Calculated properties

| compound | case | functional | remark | lowest resonance frequency of phonon scattering from scattering phase shifts, sharp and broad resonances alike [THz] |
|---|---|---|---|---|
| magnesium oxide | interstitial Zn, charge +2 | PBEsol (partly with r2SCAN force constants) + T-matrix | not checked against measurements; the defect's scattering is probably a little low; a charged defect's resonance can depend on the cell's size | 2.5 |